Computed values

MgY3Pd2CuAl2 in Amm2 / PET-MAD-S 1.6 (machine-learned potential) / incompressibility: 73 GPa
HgZn4S2Te3(11-20) slab in R3m, film thickness 4.1 Å / LDA (remark: doubtful: it includes the strain energy of another functional's geometry) / surface formation energy: 0.37 J m-2
LaRhSb2 in C2/m / r2SCAN+SOC / density of states within about 0.4 eV of the Fermi energy: 0.707 states/eV per atom
tavorite VPO4F, Fe at the vanadium position (Fe_V), site fraction 1/4 / HSE06 (remark: doubtful) / computed largest Eg near the Fermi energy: 1.344 eV
SrHfSb2(11-20) slab in R-3m, film thickness 8.4 Å / PET-OMat-S (machine-learned potential) / surface formation energy: 0.64 J m-2
U4PdPt3Au16 in P-43m / PBEsol / density of states within about 0.4 eV of the Fermi energy: 1.698 states/eV per atom / near-EF spin polarization: 68.13 % / maximum spin magnetic moment on a single atom: 2.098 Bohr magnetons
ScNiSn in Pnma, (100) surface, 13.2 Å film / PBEsol / surface formation energy: 1.69 J m-2
Sc4Ir2Rh in R-3m, (0001) surface, 21.9 Å film / HSE12s / workfunction: 2.87 eV
LuAuAl in P31m, neutral Lu vacancy, 27-atom cell / r2SCAN / density of states within about 0.4 eV of the Fermi energy: 0.495 states/eV per atom
RhPoBr in C2/m, free-standing 2D crystal, 1L nanosheet / optB88-vdW / cleavage energy: 0.39 J m-2
CsKNaP in P-3m1, neutral K-on-Na antisite, 32-atom cell / HSE06 / computed largest Eg near the Fermi energy: 0.903 eV / computed energy gap between occupied and unoccupied states: 0.903 eV
Ba3SrPd2Ag6Ga8 in Fmm2 / r2SCAN (remark: doubtful: the cells may differ in a second way, such as a distortion that only some of them made, so their differences needn't come from the stated change) / mixing energy relative to Ba2PdAg3Ga4 and Sr2PdAg3Ga4 in the P-4m2 structure: -1.86 meV per atom
MnCu2Al Heusler alloy in Fm-3m / LDA / computed band gap: 0.00 eV [measured: band gap = 0 eV (Heusler, metallic, no gap)]
TiMo3(010) slab in Cmmm, film thickness 4.5 Å / HSE06 / computed band gap: 0.00 eV
arsenic selenide in C2/m, Cu at the As position (Cu_As) (6-fold site), site fraction 1/12 / r2SCAN (remark: doubtful: it includes the strain energy of another functional's geometry) / energy of substitution: 0.72 eV
MgYAl4, (100)-oriented film, film thickness ca. 9 Å, Miller–Bravais indices {11-20} in the hexagonal parent, Ag substitution at the outermost Mg positions / PBEsol / workfunction: 4.02 eV
InGa2As2Sb in Cm / HSE06 / formation enthalpy: -0.34 eV/atom
Sc3CoCu2(010) slab in Cmmm, film thickness 20.2 Å / LDA / computed band gap: 0.00 eV
Ba2Ag3Al4Sn in P-4m2, neutral antisite Ag on the Al sublattice (Ag_Al) (site 2 of 3), 30-atom cell, chemical potentials of the pure elements / HSE06 (remark: doubtful: it includes the strain energy of another functional's geometry) / formation enthalpy: 0.17 eV
KGa3 in F222, Pb at the Ga position (Pb_Ga) (4-fold site), site fraction 1/18 / r2SCAN / a-axis length: 8.799 Å / b lattice parameter: 9.006 Å / c-axis lattice parameter: 15.06 Å / doped-site bond distance d_avg, averaged over the 4 nearest neighbours: 2.696 Å / per-atom volume change ΔV/V0: 4.329 %
VRuTe3 in R-3 / PBEsol+SOC / density of states within about 0.4 eV of the Fermi energy: 0.663 states/eV per atom / maximum spin magnetic moment on a single atom: 1.974 Bohr magnetons / maximum absolute m_orb over all atomic sites: 0.029 Bohr magnetons
Co2NiGa3(110) slab in P4/mmm, film thickness 5.9 Å / HISS (remark: doubtful: it includes the strain energy of another functional's geometry) / surface formation energy: 1.93 J m-2
TiNb5Co4Ni2 in Imm2 / PET-OMat-S (machine-learned potential) (remark: doubtful: the cell and its end members may not have kept one structure) / mixing energy relative to TiNb5Co6 and TiNb5Ni6 in the Immm structure: 3.728 meV per atom
ordered Rb0.8K0.2F in I4/m / rev-vdW-DF2 (remark: doubtful: it includes the strain energy of another functional's geometry) / formation enthalpy: -2.78 eV/atom